## La₃Y₂ScO₉ (Cm, #8), Ti_Y center (site 2 of 2), 1 in 4
PBEsol results
remark: doubtful: the moment doesn't fit the electron count, so bands are partly filled on this k-mesh
total spin magnetic moment of the cell: 0.855 Bohr magnetons
largest atomic spin magnetic moment: 0.171 Bohr magnetons

## zirconium triselenide (P2₁/m, #11), Ti_Se center (site 3 of 3), 1 in 24
HSE03 results
total spin magnetic moment of the cell: 2.577 Bohr magnetons
largest atomic spin magnetic moment: 1.359 Bohr magnetons

## ScIn₂N₃ (Immm, #71), neutral V_In center, 30-atom cell
MS-B86bl results
total spin magnetic moment of the cell: 3 Bohr magnetons
largest atomic spin magnetic moment: 0.318 Bohr magnetons

## Al₆C₃N₂ (R-3m, #166), Se_C center (6-fold site), 1 in 12
mBEEF results
remark: doubtful
total spin magnetic moment of the cell: 0.445 Bohr magnetons
largest atomic spin magnetic moment: 0.014 Bohr magnetons

## WMo3S4Se4 (Imm2), Fe substituting for Mo (next to 3 S and 3 Se), 1 in 6
rVV10 results
total spin magnetic moment of the cell: 2 Bohr magnetons
largest atomic spin magnetic moment: 1.893 Bohr magnetons

## h-yttrium indate, Ru_In center, 1 in 6
r2SCAN+D3(BJ)-ATM results
total spin magnetic moment of the cell: 3 Bohr magnetons

## In2GaP3 (Pmm2), neutral In-on-P antisite (site 1 of 4), 24-atom cell
WC results
remark: doubtful: the moment doesn't fit the electron count, so bands are partly filled on this k-mesh
total spin magnetic moment of the cell: 0.724 Bohr magnetons
largest atomic spin magnetic moment: 0.180 Bohr magnetons

## cobaltkieserite (H₂CoSO₅), N_O center (next to 1 H and 1 S), 5% N
PBEsol results
total spin magnetic moment of the cell: 13 Bohr magnetons
largest atomic spin magnetic moment: 2.583 Bohr magnetons